First-principles data

Calculations on a (110) film of LaYAgCu (about 8 Å thick, with Cd for the outermost Ag) with HSE12s yield a computed energy gap of 0.00 eV.
Calculations on the (010) surface of Pd4BiAs3 [Imm2] (18.0 Å film) with TM yield a computed energy gap of 0.00 eV.
With GGA-PBEsol, we obtain for CaMn2Bi2 [P2_1/m] (remark: not the ground state) a computed energy gap of 0.00 eV.
Calculations on RuNiCu [Imm2] with GGA-PBEsol yield a computed energy gap of 0.00 eV.
Calculations on the (100) surface of PdCu5 [Cmmm] (3.7 Å film) with r²SCAN+SOC yield a computed energy gap of 0.00 eV.
With r²SCAN+SOC, we obtain for Ta2Re3W2 [Cm] a computed energy gap of 0.00 eV.
With DFT-LDA, we obtain for Mg3Hf2 [R-3m] a computed energy gap of 0.00 eV.
With r²SCAN, we obtain for a thin (010)-oriented layer of InBi (film thickness ~8 Å, plane indexed on the ordered lattice, Tl replacing the outermost In atoms) a computed energy gap of 0.00 eV.
With HSE, we obtain for Y6Rh2Al5InGe4 [Amm2] a computed energy gap of 0.00 eV.
Calculations on the (100) ZrS2 surface [P2_1/m] (9.6 Å thick film) with HISS yield a computed energy gap of 2.35 eV. When bulk ZrS2 (C6, P-3m1) is measured, the band gap is 1.68 eV (indirect).
With r²SCAN, we obtain for K2SnSeTe [P2_1/m] a computed energy gap of 1.07 eV.
Calculations on the (100) Sr2Pd4As3 surface [I-4m2] (4.3 Å thick film) with SCAN+rVV10 yield a computed energy gap of 0.00 eV.
Calculations on Hf4InC2Te [Amm2] with N12 yield a computed energy gap of 0.00 eV.
With HSE, we obtain for ordered ZnAs1.75P0.25 [P1] a computed energy gap of 1.72 eV.
Calculations on Sr2Ca [I4/mmm] with HSE12 yield a computed energy gap of 0.00 eV.
With HSE, we obtain for the (010) In2TeMoO8 surface [Cmmm] (3.5 Å thick film) (remark: doubtful: the cell's symmetry or starting geometry may have kept it from a lower structure) a computed energy gap of 0.40 eV.
Calculations on the (110) Fe2CoPt2Ni surface [P4mm] (5.6 Å thick film) with HSE yield a computed energy gap of 0.00 eV.
Calculations on the (10-10) YNi2Ga surface [R-3m] (11.8 Å thick film) with HSE yield a computed energy gap of 0.00 eV.
With HSE, we obtain for Cd4O2TeSe [I-4] a computed energy gap of 0.68 eV.
Calculations on the (100) WPt2Ni surface [I4/mmm] (3.8 Å thick film) with HSE yield a computed energy gap of 0.00 eV.
With HSEsol+SOC, we obtain for the (110) ordered Ta0.5Nb0.5W surface [P4/mmm] (4.5 Å thick film) a computed energy gap of 0.00 eV.
Calculations on Ir2P3N [P21] with CAM-B3LYP yield a computed energy gap of 3.76 eV.
Calculations on the (110) Ti2NbCN2 surface [I4mm] (6.4 Å thick film) with HSE12+SOC yield a computed energy gap of 0.00 eV.
Calculations on Ba2Lu2CuAgS6 [Amm2] with HSE yield a computed energy gap of 2.22 eV.